Calculated properties

Compound	Space group	Theory	Result
ZrNi2Cu	Pmmn	r2SCAN	shear elastic modulus 54 GPa; Young's modulus E 148 GPa
Pd3Sb2Sn7	P3m1	PBE	formation energy from the elements -0.26 eV atom⁻¹
Sr2Pd3Si	R-3m	r2SCAN	density 7.28 g/cm3; energy above the lowest-energy combination of other phases 52 meV atom⁻¹; atomisation energy per atom 4.11 eV atom⁻¹; DOS at the Fermi level 0.41 per eV per atom
RbNbO3	I4/mmm	r2SCAN	formation energy from the elements -2.62 eV atom⁻¹
NaLa3CdO6	R-3c	r²SCANh	formation energy from the elements -2.91 eV atom⁻¹
AgKO2	Imma	r²SCAN+rVV10	formation energy from the elements -0.78 eV atom⁻¹
O5Rb2V2	C2/m	r²SCAN+rVV10	average volume per atom 15.7 Å³ per atom
GeMgO6Y2	Pmc2_1	HSE06	calculated lowest direct bandgap 4.52 eV